DFT results

r²SCAN predicts that the BeGeAsP (110) surface (Cc, no. 9) (top layer a half layer of As, then Be) has a surface energy averaged over both terminations of 1.12 J/m^2, a depth of empty surface states below the conduction band minimum of 0.68 eV and an average tensile surface stress (τ$_{11}$ + τ$_{22}$)/2 of 2.8 N/m.
r²SCAN predicts that the (10-10) surface of EuAg5 (P6/mmm) (ending in Ag over 2 Ag and, on the other side, ending in EuAg over Ag) has a surface energy averaged over both terminations of 0.84 J/m^2 and an average tensile surface stress (τ$_{11}$ + τ$_{22}$)/2 of 0.8 N/m.
r²SCAN predicts that the Cu$_3$AsS$_4$ (110) surface (P$\bar{4}$3m, no. 215) (top layer CuAsS$_2$, then Cu$_2$S$_2$ and, on the other side, top layer Cu$_2$S$_2$, then CuAsS$_2$) has a surface energy averaged over both terminations of 0.33 J/m^2 and an average tensile surface stress (τ$_{11}$ + τ$_{22}$)/2 of 0.6 N/m.
r²SCAN predicts that the half-Heusler HoPdBi (111) surface (top layer Bi, then Pd and, on the other side, top layer Ho, then Pd) has a surface energy averaged over both terminations of 1.45 J/m^2 and an average tensile surface stress (τ$_{11}$ + τ$_{22}$)/2 of 0.8 N/m.
r2SCAN+rVV10 gives the (110) face of Ag2MnAlSe4 (No. 82) (Se termination above AgAl and, on the other side, Se termination above AgMn) a surface energy averaged over both terminations of 0.55 J/m^2 and an average tensile surface stress (τ$_{11}$ + τ$_{22}$)/2 of 0.3 N/m.
r²SCAN gives the Dy$_2$Co$_7$B$_3$ (10$\bar{1}$1) surface (P6/mmm, no. 191) (top layer Dy, then CoB and 3 Co and, on the other side, top layer CoB, then 3 Co) a surface energy averaged over both terminations of 2.46 J/m^2 and an average tensile surface stress (τ$_{11}$ + τ$_{22}$)/2 of 1.4 N/m.
r²SCAN predicts that the Cu$_2$In$_2$Se$_3$S (001) surface (C2, no. 5) (top layer Cu, then Se and, on the other side, top layer Se, then In) has a surface energy averaged over both terminations of 0.45 J/m^2 and an average tensile surface stress (τ$_{11}$ + τ$_{22}$)/2 of 0.0 N/m.
r²SCAN predicts that the Na$_2$Ba$_2$B$_{10}$O$_{17}$(OH)$_2$ (201) surface (C2, no. 5) (top layer a half layer of Na$_2$O$_2$, then B) has a surface energy averaged over both terminations of 0.67 J/m^2, a position of filled surface states above the valence band edge of 0.29 eV and an average tensile surface stress (τ$_{11}$ + τ$_{22}$)/2 of -0.2 N/m.
r2SCAN+U predicts that the (0001) surface of Al4V2O9 (P-3c1) (ending in V over 3 O and, on the other side, ending in Al over 3 O and Al) has a surface energy averaged over both terminations of 1.60 J/m^2 and an average tensile surface stress (τ$_{11}$ + τ$_{22}$)/2 of -2.2 N/m.
r²SCAN gives the Ba$_6$Pd$_2$Ag (10$\bar{1}$0) surface (P$\bar{3}$1m, no. 162) (top layer Ba$_2$Ag, then Ba$_2$Pd and, on the other side, top layer Ba$_2$Pd, then Ba$_2$Pd) a surface energy averaged over both terminations of 0.46 J/m^2 and an average tensile surface stress (τ$_{11}$ + τ$_{22}$)/2 of 0.1 N/m.
r²SCAN predicts that the LaSi$_{10}$ (11$\bar{2}$0) surface (P6$_3$/mmc, no. 194) (top layer 2 Si, then Si and, on the other side, top layer LaSi$_4$, then 2 Si) has a surface energy averaged over both terminations of 0.80 J/m^2 and an average tensile surface stress (τ$_{11}$ + τ$_{22}$)/2 of 1.2 N/m.
r²SCAN gives the ScMgAu$_2$Si$_2$ (10$\bar{1}$0) surface (P$\bar{6}$m2, no. 187) (top layer 2 Au, then 2 Si and, on the other side, top layer ScMg, then 2 Si) a surface energy averaged over both terminations of 1.54 J/m^2 and an average tensile surface stress (τ$_{11}$ + τ$_{22}$)/2 of 0.1 N/m.
r²SCAN gives the Mg$_5$CrRh$_6$ (101) surface (Immm, no. 71) (top layer 2 Rh, then 2 Mg, 2 Rh and MgCr and, on the other side, top layer 2 Mg, then 2 Rh and MgCr) a surface energy averaged over both terminations of 1.88 J/m^2 and an average tensile surface stress (τ$_{11}$ + τ$_{22}$)/2 of 1.3 N/m.
r²SCAN predicts that the NaTb(SO$_4$)$_2$·H$_2$O (11$\bar{2}$0) surface (P3$_1$21, no. 152) (top layer 2 O, then 2 O and 2 O and, on the other side, top layer 3 O, then O$_2$H$_2$) has a surface energy averaged over both terminations of 0.36 J/m^2, a position of filled surface states above the valence band edge of 0.51 eV, a depth of empty surface states below the conduction band minimum of 0.14 eV and an average tensile surface stress (τ$_{11}$ + τ$_{22}$)/2 of 0.6 N/m.
r²SCAN gives the Sr$_2$Au$_3$Ga$_4$Si (001) surface (P$\bar{4}$m2, no. 115) (top layer a half layer of Au, then Sr and, on the other side, top layer a half layer of Au, then 2 Ga) a surface energy averaged over both terminations of 1.00 J/m^2 and an average tensile surface stress (τ$_{11}$ + τ$_{22}$)/2 of 0.4 N/m.
r2SCAN+U predicts that the BaFe$_2$(PO$_4$)$_2$ (001) surface (P1, no. 1) (top layer a half layer of Ba, then O, P and 3 O and, on the other side, top layer a half layer of Ba, then O, P and 2 O) has a surface energy averaged over both terminations of 0.69 J/m^2 and an average tensile surface stress (τ$_{11}$ + τ$_{22}$)/2 of -0.4 N/m.
r2SCAN+rVV10 predicts that the Hg$_2$CdTe$_3$ (110) surface (Cc, no. 9) (top layer Hg, then Te, Hg, Te and Cd and, on the other side, top layer Te, then Hg, Te, Hg, Te and Cd) has a surface energy averaged over both terminations of 0.37 J/m^2 and an average tensile surface stress (τ$_{11}$ + τ$_{22}$)/2 of 0.1 N/m.
r²SCAN predicts that the (100) surface of W2Ga5 (P4/mbm) (ending in Ga over Ga and Ga and, on the other side, ending in W over Ga) has a surface energy averaged over both terminations of 1.43 J/m^2 and an average tensile surface stress (τ$_{11}$ + τ$_{22}$)/2 of 3.4 N/m.
r²SCAN predicts that the MnRu (111) surface (Pm$\bar{3}$m, no. 221) (top layer Ru, then Mn and, on the other side, top layer Mn, then Ru) has a surface energy averaged over both terminations of 2.87 J/m^2 and an average tensile surface stress (τ$_{11}$ + τ$_{22}$)/2 of 1.7 N/m.
r²SCAN predicts that the (111) surface of Ti6Co7Al16 (Fm-3m) (ending in 3 Ti over 3 Al and, on the other side, ending in 3 Al over Al) has a surface energy averaged over both terminations of 1.99 J/m^2 and an average tensile surface stress (τ$_{11}$ + τ$_{22}$)/2 of 1.7 N/m.
r²SCAN predicts that the (001) surface of Ca2RhNbO6 (P21/c) (ending in 2 O over RhNb and, on the other side, ending in Ca2O2 over 2 O) has a surface energy averaged over both terminations of 1.44 J/m^2, a position of filled surface states above the valence band edge of 0.67 eV, a depth of empty surface states below the conduction band minimum of 0.15 eV and an average tensile surface stress (τ$_{11}$ + τ$_{22}$)/2 of 0.6 N/m.
r²SCAN predicts that the GdTa$_7$O$_{19}$ (10$\bar{1}$1) surface (P$\bar{6}$c2, no. 188) (top layer a half layer of O, then TaO, Ta (out of TaO), GdO$_2$ (out of GdTaO$_3$), O, 2 O (out of 3 O), O, Ta$_2$O$_3$, O, 2 O, O, Ta$_2$O$_2$, TaO, TaO and GdTaO$_3$ and, on the other side, top layer O (out of 3 O), then TaO (out of GdTaO$_3$), O (out of TaO), Ta$_2$O$_2$, O, a half layer of O and O) has a surface energy averaged over both terminations of 1.24 J/m^2 and an average tensile surface stress (τ$_{11}$ + τ$_{22}$)/2 of 1.0 N/m.
r²SCAN predicts that the Mg$_3$Ga$_2$S$_6$ (10$\bar{1}$1) surface (R3, no. 146) (top layer a half layer of Ga, then S) has a surface energy averaged over both terminations of 0.60 J/m^2, a position of filled surface states above the valence band edge of 0.39 eV and an average tensile surface stress (τ$_{11}$ + τ$_{22}$)/2 of 0.0 N/m.
r²SCAN gives the Mg$_3$RuPd$_2$Sn$_3$ (11$\bar{2}$0) surface (P$\bar{6}$2m, no. 189) (top layer a half layer of Sn, then 2 Sn and, on the other side, top layer a half layer of Sn, then 2 Mg) a surface energy averaged over both terminations of 1.13 J/m^2 and an average tensile surface stress (τ$_{11}$ + τ$_{22}$)/2 of 1.6 N/m.
r2SCAN+U gives the Zn$_3$V$_4$(PO$_4$)$_6$ (01$\bar{1}$) surface (P$\bar{1}$, no. 2) (top layer O, then Zn, O, 2 O, P, VO$_2$, PO, 2 O, V, PO$_2$, ZnO and O and, on the other side, top layer 2 O, then P, VO$_2$, PO, 2 O, V, PO$_2$, ZnO and O) a surface energy averaged over both terminations of 1.16 J/m^2, a position of filled surface states above the valence band edge of 0.19 eV, a depth of empty surface states below the conduction band minimum of 0.41 eV and an average tensile surface stress (τ$_{11}$ + τ$_{22}$)/2 of 0.1 N/m.
r²SCAN predicts that the HfPtAl (0001) surface (P$\bar{6}$2m, no. 189) (top layer Pt$_2$Al$_3$, then Hf$_3$Pt and, on the other side, top layer Hf$_3$Pt, then Pt$_2$Al$_3$) has a surface energy averaged over both terminations of 2.14 J/m^2 and an average tensile surface stress (τ$_{11}$ + τ$_{22}$)/2 of 1.6 N/m.
r²SCAN gives the (101) surface of CsV2OS2 (P4/mmm) (ending in S over CsV and, on the other side, ending in VO over S) a surface energy averaged over both terminations of 0.79 J/m^2 and an average tensile surface stress (τ$_{11}$ + τ$_{22}$)/2 of 1.2 N/m.
r2SCAN+U predicts that the Nb$_9$MoO$_{25}$ (001) surface (C2, no. 5) (top layer O, then NbO and O and, on the other side, top layer O, then O) has a surface energy averaged over both terminations of 1.14 J/m^2 and an average tensile surface stress (τ$_{11}$ + τ$_{22}$)/2 of 0.6 N/m.
r²SCAN gives the TaMnRuRh (111) surface (F$\bar{4}$3m, no. 216) (top layer a half layer of Rh, then Mn and, on the other side, top layer a half layer of Rh, then Ta) a surface energy averaged over both terminations of 2.86 J/m^2 and an average tensile surface stress (τ$_{11}$ + τ$_{22}$)/2 of 2.6 N/m.
r2SCAN+rVV10 gives the PrAuSb$_2$ (001) surface (P4/nmm, no. 129) (top layer 2 Sb, then Pr and, on the other side, top layer Pr, then Sb) a surface energy averaged over both terminations of 1.09 J/m^2 and an average tensile surface stress (τ$_{11}$ + τ$_{22}$)/2 of -0.4 N/m.
r²SCAN gives the CuAlSeS (101) surface (I2$_1$2$_1$2$_1$, no. 24) (top layer S, then Al and, on the other side, top layer Cu, then Se) a surface energy averaged over both terminations of 0.51 J/m^2 and an average tensile surface stress (τ$_{11}$ + τ$_{22}$)/2 of 0.1 N/m.
r²SCAN gives the NaLi$_3$Ge$_2$ (001) surface (Pnma, no. 62) (top layer Li, then Li and, on the other side, top layer Na, then Ge) a surface energy averaged over both terminations of 0.70 J/m^2 and an average tensile surface stress (τ$_{11}$ + τ$_{22}$)/2 of 0.1 N/m.